First-principles data

Q: What does r2SCAN give for TiNb4In (space group Cmmm, #65)?
A: The bulk modulus is 145 GPa.

Q: What does r2SCAN give for KNb3O8 (space group P21/c)?
A: The bulk modulus is 80 GPa.

Q: What does r2SCAN+rVV10 give for Ta2Ni3S8 (space group Pbam, #55)?
A: The bulk modulus is 41 GPa.

Q: What does Eliashberg theory (on r2SCAN's linear response, with PBEsol's spin-orbit correction) give for In4SbSe3 (space group I4/mmm, #139)?
A: The coherence length without defects in r2SCAN, with any correction for spin-orbit coupling is 167 nm, the product of λ and the phonons' mean square energy in r2SCAN, with any correction for spin-orbit coupling is 97 meV² and the logarithmic mean energy of the phonons that couple in r2SCAN, with any correction for spin-orbit coupling is 10.0 meV.

Task: estimate the r2SCAN result for CuGaSnS4 (space group I-4, #82).
Answer: energy of formation -0.59 eV/atom

Task: estimate the r2SCAN result for V2AlC MAX phase.
Answer: London penetration depth without defects 56 nm, coherence length without defects in r2SCAN, with any correction for spin-orbit coupling 1680 nm, product of λ and the phonons' mean square energy in r2SCAN, with any correction for spin-orbit coupling 643 meV² and logarithmic mean energy of the phonons that couple in r2SCAN, with any correction for spin-orbit coupling 33.2 meV

Q: What does phonons at Γ and the response to a field (r2SCAN) give for Li2CdSnS4 (space group Pmn2_1, #31)?
A: The static permittivity, as AMSET was given it is 7.5 and the polar phonon's effective energy is 36 meV.

Q: What does r2SCAN give for Ba10Sb4O3 (space group I4/mmm, #139)?
A: The volume is 33.6 Å³/atom.